crystal; system; functional; ionization potential (IP) [eV]
CdI2; Br substituting for I in a sheet, 1 in 24; HSE; 7.03